First-principles data

interstitial-type O defect near the boundary of non-crystalline HfO2 on non-crystalline SiO2, z = 4.0 Å into a-SiO2 (z = 0 at interface 1), nearest bonded atoms 2 O at q = +2 and 3 Hf at q = -2 | HSE (remark: one site in one model; the defect moves or rebonds away from this site; its depth differs with its charge; this method missed its lab check) | isotropic hyperfine coupling constant A_iso of the 17O nucleus with the most spin density, charge state -1: -65.0 MHz